Computed values

LAK on r2SCAN geometries gives an O atom (bonded to 4 In; 3.38 Å from the defect) at an O vacancy with one H 3.8 Å away (charge -1; as H on metal; the missing O was bonded to 1 Ga and 2 Zn; the metals nearest to the vacant site are In at 1.6 Å, In at 1.8 Å, Zn at 1.9 Å, Zn at 3.5 Å and In at 3.6 Å) in a-InGaZnO (In:Ga:Zn = 5:1:3) (remark: such values missed their lab check; a learned potential made the glass; it may ionize in a larger cell; metals trap two of the electrons, and in HSE06 such forms are almost never as stable as charge +1) an oxygen-17 quadrupolar coupling C_Q of 1.43 MHz.
rev-vdW-DF2 gives an ordered monolayer of the thiol C4H10S (R-SH → RS* + ½ H2, R = butyl) on bare Ru(10-10) (3.49 molecules per nm², 2 per cell) (remark: this kind of calculation missed its lab check) a z_max(molecules) − z_max(uncoated surface), excluding H atoms of 4.5 Å.
r2SCAN predicts that interstitial O near the interface of monoclinic ZrO2(001) on amorphous SiO2 (3.6 Å into the monoclinic ZrO2 from interface 1, bonded to 1 O + 3 Zr at charge +2, bonded to 3 Zr at charge -2, Fermi level at the VBM of monoclinic ZrO2, against O2 molecules) (remark: one site in one model; includes a wider rearrangement of the stack; the defect moves or rebonds away from this site; its depth differs with its charge; not checked against measurements) has a ΔEf, charge state -2 of 3.25 eV.
r2SCAN+rVV10 gives the etch step HBr(g) → Br (on 1 Hf) + H (on 1 O), with the surface's Hf-F and Hf-F formed, and O-Hf and Hf-F parted (HBr splitting its H-Br bond, starting over Hf and O) on fluorinated monoclinic HfO2(-111), with 18.3 F per nm² (1.31 nm² cell) (remark: the saddle covers only a later part of the step; the surface is metastable, as it has a lower form) a Bader atomic charge of the reacting oxygen atom in the transition-state structure of -1.30 e, a Bader atomic charge of the reacting hafnium atom in the transition-state structure of 2.77 e, a Bader atomic charge of the reacting bromine atom in the transition-state structure of -0.44 e and a Bader atomic charge of the reacting hydrogen atom in the transition-state structure of 0.48 e.